Simulation summary

formula & space group & case & functional & Λ$_{median}$ of heat-carrying phonons [nm] & median heat-carrier speed [km s⁻¹] & thermal-conductivity-weighted median phonon lifetime [ps] \\
\hline
tetragonal magnesium manganese oxide (Mg$_{2}$MnO$_{4}$) & No. 91 & at 300 K & r2SCAN+U & 130 & 4.7 & 24 \\
hexagonal O2 S1 Sc2 & No. 194 & at 300 K & r²SCAN & 19 & 3.9 & 5.0 \\
orthorhombic potassium nickel arsenide (K$_{2}$NiAs$_{2}$) & No. 63 & at 300 K & r2SCAN+rVV10 & 15 & 1.9 & 7.3 \\
rhombohedral copper chromium titanium sulfide (Cu$_{2}$Cr$_{3}$TiS$_{8}$) & No. 166 & at 600 K & r²SCAN & 90 & 3.1 & 20 \\
MgZnV4O10 & Amm2 & at 300 K & r2SCAN+U & 21 & 3.2 & 5.6 \\
Ba2ScRuO6 & Fm-3m & at 300 K & r²SCAN & 71 & 3.3 & 20 \\
cubic barium yttrium gold oxide (Ba$_{2}$YAuO$_{6}$) & No. 225 & at 300 K & r²SCAN & 10 & 2.8 & 4.4 \\
rhombohedral Mg1 O13 Te6 & No. 148 & at 600 K & r²SCAN & 17 & 2.3 & 6.2 \\
Ag6GeO4(SO4) & I41/amd & at 300 K & r²SCAN & 9.0 & 1.7 & 4.6 \\
orthorhombic cadmium beryllium sulfide (CdBeS$_{2}$) & No. 33 & at 300 K & r²SCAN & 240 & 2.6 & 68 \\
tetragonal Co1 N1 O1 Zn1 & No. 129 & at 300 K & r²SCAN & 86 & 2.8 & 20 \\
hexagonal Cu1 Ho3 S7 Si1 & No. 173 & at 600 K & r²SCAN & 25 & 2.4 & 6.9 \\
orthorhombic FeAlO$_{3}$ & - & at 600 K & r2SCAN+U & 16 & 4.1 & 4.0 \\
monoclinic neodymium magnesium tin oxide (Nd$_{2}$MgSnO$_{6}$) & No. 14 & at 300 K & r²SCAN & 66 & 3.1 & 18 \\
monoclinic Mn1 Na2 O4 Si1 & No. 7 & at 600 K & r2SCAN+U & 20 & 3.2 & 5.1 \\
orthorhombic magnesium tin silicide (Mg$_{6}$Sn$_{2}$Si) & No. 71 & at 600 K & r²SCAN & 24 & 2.8 & 8.0 \\
trigonal potassium platinum carbide (K$_{2}$PtC$_{2}$) & No. 164 & at 600 K & r²SCAN & 11 & 5.6 & 3.7 \\
rhombohedral magnesium iron platinum oxide (Mg$_{2}$FePtO$_{6}$) & No. 146 & at 600 K & r2SCAN+U & 23 & 3.4 & 6.2 \\
GaAlSb2 & R3m & at 600 K & r2SCAN+rVV10 & 340 & 2.4 & 150 \\
trigonal F1 Rh1 S1 & No. 156 & at 300 K & r2SCAN+rVV10 & 62 & 3.3 & 15 \\
orthorhombic palladium titanium oxide (PdTiO$_{4}$) & No. 65 & at 600 K & r²SCAN & 9.8 & 4.1 & 2.2 \\
monoclinic O6 Te1 Y2 & No. 14 & at 600 K & r²SCAN & 15 & 2.9 & 4.3 \\
MgP2 & Pna21 & at 300 K & r²SCAN & 130 & 3.2 & 37 \\
LT-TiPtGe & - & at 300 K & r²SCAN & 170 & 2.5 & 44 \\